DFT results

## ScReSi (Pnma, orthorhombic)
r²SCAN results
bulk modulus: 182 GPa

## MnVO3 (P-1)
r2SCAN+U results
shear modulus: 67 GPa
Young's modulus: 177 GPa

## Tc3Si (P4/mmm, tetragonal)
r²SCAN results
volume: 13 Å³ per atom

## CaSbS2Br(101) surface (Pnma, orthorhombic)
r2SCAN+rVV10 results
ionization energy: 6.2 eV

## Cu2SiTe3 (Cc, monoclinic)
QSGW with the vertex results
band gap by QSGW with the vertex: 0.99 eV
least direct gap by QSGW with the vertex: 1.07 eV

## Cu2Al2Te3Se (C2)
HSE06 with spin-orbit coupling where it matters, averaged at 300 K, over all directions results
mean hole mass in HSE06: 0.54 mₑ

## IrNb9Se20 (P-1, triclinic)
r2SCAN+rVV10 results
density: 6.54 g/cm³
energy above competing phases: 66 meV/atom
cohesive energy: 4.98 eV/atom
states at Fermi level: 0.34 per eV per atom

## SbTe7S16 (R-3m)
HSE06+D3 results
volume: 23 Å³ per atom

## TlScS2 (P63/mmc, hexagonal), neutral S vacancy
r2SCANh results
change of the net moment by a vacancy: 0.00 μB

## Al2BiP (I-42d), neutral Al vacancy
r2SCAN with the RPA's correction results
energy of a vacancy of Al with the RPA's correction: 3.54 eV

## Ca2NbO4Cl (Pbcm, orthorhombic)
r²SCAN results
magnetic moment: 0.0 μB per atom

## Cs2Hg2NiBr8 (C2/m, monoclinic)
r2SCAN+rVV10 results
volume: 33 Å³ per atom

## TiSn5O12 (Cmmm, orthorhombic)
DD-RSH-CAM with spin-orbit coupling results
theoretical band gap: 4.6 eV

## filled β-Mn-type Mo3Ni2N(221) surface, spin polarization neglected
r²SCAN results
surface energy: 2.8 J/m²

## ordered CaHg0.5Zn0.5S2 (I-42m, tetragonal)
DD-r2SCANH with spin-orbit coupling results
theoretical band gap: 3.1 eV

## Nb2B3 (Cmcm, orthorhombic), neutral B vacancy
r2SCAN with the RPA's correction results
energy of a vacancy of the most electronegative element with the RPA's correction: 0.88 eV